DFT results

| crystal | symmetry | theory | remark | result |
|---|---|---|---|---|
| Bi2 Fe1 Nb4 | I4/mcm | DFT-r2SCAN | - | C11 171 GPa; C12 53.9 GPa; C13 80.8 GPa; C33 244 GPa; C44 57.2 GPa; C66 60.1 GPa |
| Cu1 Hf2 Zn3 | Pmm2 | DFT-r2SCAN | - | calculated energy gap 0.00 eV |
| SrAg2Zn3 | P6/mmm | DFT-r2SCAN | - | unscreened Drude plasma energy 6.61 eV; minimum unscreened plasma energy over polarizations 6.21 eV; lowest bulk plasmon energy 9.16 eV; −ε1/ε2 at 633 nm 1.1; solar absorptance at zero transmittance 23 %; visible transmittance T_vis at a film thickness of 10 nm 36 % |
| RhPt3 | Pm-3m | DFT-r2SCAN | - | saturation magnetization 0.40 T; P(EF) -3 % |
| La2MgPt3Ga4 | P-4m2 | DFT-r2SCAN | metallic, and in good metals electrons carry most of the heat | Pugh ratio (K/G) 3.35; P-wave velocity VP 3.96 km/s; vt 1.83 km/s; mean acoustic wave velocity 2.06 km/s; Debye temperature (ΘD) 226 K; glass limit of κ_lat 0.57 W m⁻¹ K⁻¹ |
| Br2 C1 Eu2 N2 | C2/m | DFT-r2SCAN | - | electron effective mass me* along the b direction 0.81 m₀; me* (15° from c*) 1.4 m₀; conduction-band effective mass at 15° from the a axis 2.5 m₀ |
| Al1 Sn3 Sr4 | Pmm2 | DFT-r2SCAN | - | Drude plasma frequency 2.06 eV; root-mean-square Fermi velocity 4.47 ×10⁵ m/s; product of resistivity and mean free path 56.3 ×10⁻¹⁶ Ω m²; lowest plasma frequency ωp 0.55 eV; largest principal value of ωp 3.01 eV; ρ0λ along the best axis 27.9 ×10⁻¹⁶ Ω m² |
| Hf2Cr4Ge3C3 | C2/c | DFT-r2SCAN | - | 5d-projected electron count per Hf site in the occupied bands 3.0; 3d-projected electron count per Cr site in the occupied bands 5.0; DOS-weighted average of E − EF over occupied Cr 3d states -2.79 eV; 4s-projected electron count per Ge site in the occupied bands 1.4; DOS-weighted average of E − EF over occupied Ge 4s states -9.29 eV; 4p-projected electron count per Ge site in the occupied bands 2.9 |
| As1 Ba1 P1 Rh2 | Cmcm | DFT-r2SCAN | - | Ba 5d PDOS at EF (states/eV/Ba atom) 0.34; Rh 4d PDOS at EF (states/eV/Rh atom) 0.52; As 4s PDOS at EF (states/eV/As atom) 0.026; As 4p PDOS at EF (states/eV/As atom) 0.33; P 3p PDOS at EF (states/eV/P atom) 0.20 |
| SrCaZn2Bi4 | I4mm | r²SCAN+rVV10 | - | density of states at the Fermi level 0.17 per eV per atom |
| Bi2 In8 Sn1 | Immm | DFT-r2SCAN | - | ε′(633 nm) -32; imaginary dielectric function ε2(633 nm) 24 |
| Cl1 P7 Sr2 | C2/c | DFT-HSE06 | - | calculated energy gap 2.65 eV |
| Sr3Ni6Si2P4 | Immm | DFT-r2SCAN | - | avg. Bader charge (Sr) 1.40 e; avg. Bader charge (Ni) -0.12 e; avg. Bader charge (Si) -0.10 e; avg. Bader charge (P) -0.82 e |
| Au1 In2 Sr8 | C2/m | DFT-r2SCAN | - | enthalpy of formation -0.38 eV/atom |
| C3H4N2O2 | C2/c | r²SCAN+rVV10 | - | 2p-projected electron count per C site in the occupied bands 2.2; normalized first moment of the occupied C 2p projected density of states about the VBM -5.60 eV; 1s-projected electron count per H site in the occupied bands 0.6; normalized first moment of the occupied H 1s projected density of states about the VBM -6.30 eV; 2p-projected electron count per O site in the occupied bands 4.7; normalized first moment of the occupied O 2p projected density of states about the VBM -2.92 eV |
| Co2 O8 Te3 | C2/c | r²SCAN+U | - | C11 81.3 GPa; C12 33.7 GPa; C13 34.2 GPa; C22 110 GPa; C23 24.1 GPa; C33 106 GPa |